Computed values

When SrO in Pm-3m is calculated with r²SCAN, the ε_elec from r2SCAN is 4.09. Measurements on SrO (Fm-3m) find an electronic permittivity of 3.31 (square of refractive index, labelled sodium D line).
When MoCrSi in Pnma is calculated with r²SCAN, the maximum magnetic moment on an individual atom is 2.21 μ_B, the saturation magnetisation μ_0M_s is 0.00 T, the absolute value of the spin polarization at E_F is 0.00 % and the ferromagnetic stabilization energy relative to the lowest competing magnetic order is -77 meV per magnetic atom.
We ran r²SCAN on YFe in Cmcm and found that its maximum magnetic moment on an individual atom is 2.69 μ_B, its saturation magnetisation μ_0M_s is 0.00 T, its absolute value of the spin polarization at E_F is 0.00 % and its ferromagnetic stabilization energy relative to the lowest competing magnetic order is -66 meV per magnetic atom.
When tetraboron carbide in Cc is calculated with r²SCAN, the density is 2.54 g/cc, the E_compound − E_competing phases is -39 meV atom⁻¹ and the cohesion energy is 6.60 eV atom⁻¹. Experiment gives B12C3 (boron carbide type, R-3m) a density of 2.52 g/cm³. Experiment gives B4C (R-3m) a cohesive energy of 3020 kJ/mol, or 6.26 eV per atom.